ωB97M-V//ωB97X-D3(BJ) run on gas-phase dissociation SnMe3(NSi2H6)⁻ → SnMe3 + NSi2H6⁻ (remark: not checked against measurements; the ion is at best metastable) finished: ΔE of dissociation at 0 K = 0.78 eV
ωB97M-V//ωB97X-D3(BJ) run on gas-phase fragmentation of the CuF2⁻ anion to F⁻ and neutral CuF (remark: not checked against measurements) finished: ΔE of dissociation at 0 K = 3.76 eV
ωB97M-V//ωB97X-D3(BJ) run on the gas-phase dissociation SiMe(OEt)⁻ → SiMe + OEt⁻ (remark: not checked against measurements; more diffuse functions might bind the anion more; the ion is at best metastable) finished: ΔE of dissociation at 0 K = 3.16 eV
ωB97M-V//ωB97X-D3(BJ) run on the gas-phase dissociation Ir(C5Me5)(C2H4)⁺ → Ir(C5Me5) + C2H4⁺ (remark: not checked against measurements; a ground state's spin is unsure) finished: ΔE of dissociation at 0 K = 7.05 eV
ωB97M-V//ωB97X-D3(BJ) run on Sn(SH)2⁺ + SH dissociation channel of isolated Sn(SH)3⁺ (remark: not checked against measurements) finished: ΔE of dissociation at 0 K = 2.87 eV
ωB97M-V//ωB97X-D3(BJ) run on dissociation of rearranged GeH3F⁺ into GeH2F⁺ and H in the gas phase (remark: not checked against measurements) finished: ΔE of dissociation at 0 K = 1.70 eV
ωB97M-V//ωB97X-D3(BJ) run on bond scission of BeI⁺ in vacuum leading to separated Be⁺ and I (remark: not checked against measurements) finished: ΔE of dissociation at 0 K = 3.05 eV
ωB97M-V//ωB97X-D3(BJ) run on gas-phase dissociation SnMe2F⁻ → SnMeF + CH3⁻ (remark: not checked against measurements) finished: ΔE of dissociation at 0 K = 3.38 eV
ωB97M-V//ωB97X-D3(BJ) run on gas-phase dissociation MoCp(OMe)⁻ → MoCp⁻ + OCH3 (remark: not checked against measurements) finished: ΔE of dissociation at 0 K = 4.30 eV
ωB97M-V//ωB97X-D3(BJ) run on dissociation of rearranged WH2Cl4⁺ into WHCl4⁺ and H in the gas phase (remark: not checked against measurements) finished: ΔE of dissociation at 0 K = 2.60 eV
ωB97M-V//ωB97X-D3(BJ) run on gas-phase dissociation SiF2(NiPr2)⁺ → SiF2 + NiPr2⁺ (rearranged) (remark: not checked against measurements) finished: ΔE of dissociation at 0 K = 0.33 eV
ωB97M-V//ωB97X-D3(BJ) run on gas-phase dissociation Fe(acac)⁻ → Fe⁻ + acac, acac: acetylacetonato (remark: not checked against measurements) finished: ΔE of dissociation at 0 K = 3.76 eV
ωB97M-V//ωB97X-D3(BJ) run on the gas-phase dissociation GeHF2Cl⁺ → GeHFCl + F⁺ (remark: not checked against measurements) finished: ΔE of dissociation at 0 K = 10.77 eV
ωB97M-V//ωB97X-D3(BJ) run on unimolecular decomposition of gaseous Au(PF3)⁻ to PF3 and the atomic anion Au⁻ (remark: not checked against measurements) finished: ΔE of dissociation at 0 K = 0.65 eV
ωB97M-V//ωB97X-D3(BJ) run on gas-phase dissociation SiEt3Cl⁺ → SiEt2Cl + C2H5⁺ (remark: not checked against measurements) finished: ΔE of dissociation at 0 K = 2.79 eV
ωB97M-V//ωB97X-D3(BJ) run on gas-phase dissociation MoMeCl2⁻ → MoCl2⁻ + CH3 (remark: not checked against measurements) finished: ΔE of dissociation at 0 K = 2.22 eV
ωB97M-V//ωB97X-D3(BJ) run on the gas-phase dissociation BCl3(NH3)⁺ → BCl3 + NH3⁺ (remark: not checked against measurements) finished: ΔE of dissociation at 0 K = 1.09 eV
ωB97M-V//ωB97X-D3(BJ) run on loss of OH⁺ from gaseous GeH(OH)3⁺ to leave neutral GeH(OH)2 (remark: not checked against measurements) finished: ΔE of dissociation at 0 K = 6.74 eV
ωB97M-V//ωB97X-D3(BJ) run on the gas-phase dissociation AlHMeCl⁺ → AlMeCl + H⁺ (remark: not checked against measurements) finished: ΔE of dissociation at 0 K = 7.23 eV
ωB97M-V//ωB97X-D3(BJ) run on gas-phase dissociation of the loosely bound AgCl(N2)⁻ complex into Ag(N2)⁻ and Cl (remark: not checked against measurements) finished: ΔE of dissociation at 0 K = 3.68 eV
ωB97M-V//ωB97X-D3(BJ) run on the gas-phase dissociation CH2FBr⁻ (in loosely held pieces) → CH2F + Br⁻ (remark: not checked against measurements) finished: ΔE of dissociation at 0 K = 0.30 eV
ωB97M-V//ωB97X-D3(BJ) run on gas-phase dissociation GaMe(NH2)2⁺ → GaMe(NH2) + NH2⁺ (remark: not checked against measurements) finished: ΔE of dissociation at 0 K = 6.33 eV
ωB97M-V//ωB97X-D3(BJ) run on formation of the InH2⁻ product ion from gas-phase InH2(NH2)⁻ by NH2 loss (remark: not checked against measurements) finished: ΔE of dissociation at 0 K = 2.23 eV
ωB97M-V//ωB97X-D3(BJ) run on the gas-phase dissociation BH2Me⁺ → BHMe⁺ + H (remark: not checked against measurements) finished: ΔE of dissociation at 0 K = 0.49 eV